formula	symmetry	case	theory	electronic density of states near the Fermi level (within about 0.4 eV) [states/eV per atom]
V7Ru	Im-3m	neutral Ru-on-V antisite (next to 8 V), 32-atom cell	r²SCAN	1.150